Simulation summary

| Crystal | Case | Theory | Remark | Local s spin magnetization inside the PAW sphere [electrons] | p-projected spin density integrated over the atomic PAW sphere [electrons] | d-projected spin population within the atomic PAW sphere [electrons] |
|---|---|---|---|---|---|---|
| amorphous Ga-Zn oxide (Ga:Zn = 1:2) | Zn atom (neighbours O at 2.00, 2.00, 2.02, 2.13 and 2.23 Å; nearest metal Ga at 2.99 Å; 4.88 Å from the defect) at an O vacancy holding one H (charge 0; as H on metal; the missing O was bonded to 1 Ga and 2 Zn; nearest metals Zn at 1.7 Å, Ga at 1.9 Å, Zn at 2.3 Å, Zn at 3.2 Å and Zn at 3.4 Å) | r2SCAN meta-GGA | a learned potential made the glass; it may ionize in a larger cell; this form is never the stable one in HSE06 | 0.004 | 0.003 | 0.002 |